wurtzite AlN with B on 4.17% of the cation sites, stress-free, one quasi-random Al46B2N48 cell, single domain; r2SCAN+rVV10; electronic (clamped-ion) part of the piezoelectric coefficient e33 -0.44 C/m2; ion-relaxation contribution to e33 1.91 C/m2; clamped-ion C33 485 GPa
polar orthorhombic (Pca21) HfO2 with Sm on 12.5% of the cation sites and compensating vacancies on 3.12% of the O sites, zero external stress, one Hf28Sm4O62 SQS supercell, one domain, index 1 for the long axis and 3 for the polar axis, pointing along P relative to fluorite; r2SCAN+rVV10; electronic (clamped-ion) part of the piezoelectric coefficient e33 0.50 C/m2; ion-relaxation contribution to e33 -1.41 C/m2; clamped-ion C33 427 GPa
polar orthorhombic (Pca21) Hf0.5Zr0.5O2 with Ca on 9.38% of the cation sites and compensating vacancies on 4.69% of the O sites, stress-free, one quasi-random Zr15Hf14Ca3O61 cell, single domain, axis 1 the long one and 3 along the polarization as counted from fluorite; r2SCAN+rVV10 (remark: a more distorted form of the stress-free polar phase is lower); electronic (clamped-ion) part of the piezoelectric coefficient e33 0.46 C/m2; ion-relaxation contribution to e33 -1.10 C/m2; clamped-ion C33 422 GPa
wurtzite Al0.75Sc0.25N with Ga on 8.33% of the cation sites, (0001) film at +2% biaxial strain, one quasi-random Al32Sc12Ga4N48 cell, single domain; r2SCAN+rVV10; electronic (clamped-ion) part of the piezoelectric coefficient e33 -0.41 C/m2; ion-relaxation contribution to e33 3.14 C/m2; clamped-ion C33 362 GPa
wurtzite Al0.67Sc0.33N with 12.5% La on the cation sublattice, σ = 0, monodomain, single SQS configuration, Al26Sc16La6N48; r2SCAN+rVV10; electronic (clamped-ion) part of the piezoelectric coefficient e33 -0.62 C/m2; ion-relaxation contribution to e33 2.82 C/m2; clamped-ion C33 338 GPa
wurtzite AlN with 25% Lu on the cation sublattice, σ = 0, monodomain, single SQS configuration, Al36Lu12N48; r2SCAN+rVV10; electronic (clamped-ion) part of the piezoelectric coefficient e33 -0.48 C/m2; ion-relaxation contribution to e33 2.48 C/m2; clamped-ion C33 393 GPa
polar orthorhombic (Pca21) HfO2 with Ca on 3.12% of the cation sites and compensating vacancies on 1.56% of the O sites, single-domain (111) epitaxial film at -1% in-plane biaxial strain, single Hf31CaO63 SQS, 1 ∥ long axis, 3 ∥ polarization defined relative to the fluorite phase; r2SCAN+rVV10; electronic (clamped-ion) part of the piezoelectric coefficient e33 0.58 C/m2; ion-relaxation contribution to e33 -2.03 C/m2; clamped-ion C33 455 GPa
polar orthorhombic (Pca21) HfO2 with Sr on 3.12% of the cation sites and compensating vacancies on 1.56% of the O sites, single-domain (001) epitaxial film at +1% in-plane biaxial strain, single Hf31SrO63 SQS, 1 ∥ long axis, 3 ∥ polarization defined relative to the fluorite phase; r2SCAN+rVV10; electronic (clamped-ion) part of the piezoelectric coefficient e33 0.56 C/m2; ion-relaxation contribution to e33 -2.23 C/m2; clamped-ion C33 432 GPa
wurtzite-type Al0.67Sc0.33N with zinc substituted on 4.17% and titanium on 4.17% of the cation sites, σ = 0, monodomain, single SQS configuration, Al28Sc16Ti2Zn2N48; r2SCAN+rVV10; electronic (clamped-ion) part of the piezoelectric coefficient e33 -0.56 C/m2; ion-relaxation contribution to e33 3.25 C/m2; clamped-ion C33 355 GPa
wurtzite-type ZnO, ε_biax = 0%, (0001) film, single ferroelectric domain; r2SCAN+rVV10; electronic (clamped-ion) part of the piezoelectric coefficient e33 -0.69 C/m2; ion-relaxation contribution to e33 2.01 C/m2; clamped-ion C33 313 GPa
wurtzite AlN with Sr on 8.33% of the cation sites and Ge on 8.33% of the cation sites, stress-free, one quasi-random Al40Sr4Ge4N48 cell, single domain; r2SCAN+rVV10; electronic (clamped-ion) part of the piezoelectric coefficient e33 -0.47 C/m2; ion-relaxation contribution to e33 1.79 C/m2; clamped-ion C33 434 GPa
Gd,Ti-codoped polar orthorhombic (Pca2_1) Hf0.5Zr0.5O2 with Gd on 12.5% and Ti on 6.25% of the cation sites and compensating vacancies on 3.12% of the O sites, zero external stress, one Hf13Zr13Gd4Ti2O62 SQS supercell, one domain, index 1 for the long axis and 3 for the polar axis, pointing along P relative to fluorite; r2SCAN+rVV10 (remark: the polar phase is strongly distorted); electronic (clamped-ion) part of the piezoelectric coefficient e33 0.46 C/m2; ion-relaxation contribution to e33 -1.19 C/m2; clamped-ion C33 433 GPa
polar orthorhombic (Pca21) ZrO2 with Sb on 18.8% of the cation sites and compensating vacancies on 4.69% of the O sites, zero external stress, one Zr26Sb6O61 SQS supercell, one domain, index 1 for the long axis and 3 for the polar axis, pointing along P relative to fluorite; r2SCAN+rVV10; electronic (clamped-ion) part of the piezoelectric coefficient e33 0.66 C/m2; ion-relaxation contribution to e33 -1.58 C/m2; clamped-ion C33 378 GPa
wurtzite-type GaN with zinc substituted on 16.7% and germanium on 16.7% of the cation sites, σ = 0, monodomain, single SQS configuration, Ga32Zn8Ge8N48; r2SCAN+rVV10; electronic (clamped-ion) part of the piezoelectric coefficient e33 -0.86 C/m2; ion-relaxation contribution to e33 1.58 C/m2; clamped-ion C33 458 GPa
wurtzite AlN with 8.33% Er on the cation sublattice, σ = 0, monodomain, single SQS configuration, Al44Er4N48; r2SCAN+rVV10; electronic (clamped-ion) part of the piezoelectric coefficient e33 -0.46 C/m2; ion-relaxation contribution to e33 2.15 C/m2; clamped-ion C33 440 GPa
polar orthorhombic (Pca21) ZrO2 with N on 1.56% of the anion sites and F on 1.56% of the anion sites, stress-free, Zr32O62NF cell, single domain, axis 1 the long one and 3 along the polarization as counted from fluorite; r2SCAN+rVV10; electronic (clamped-ion) part of the piezoelectric coefficient e33 0.64 C/m2; ion-relaxation contribution to e33 -2.14 C/m2; clamped-ion C33 423 GPa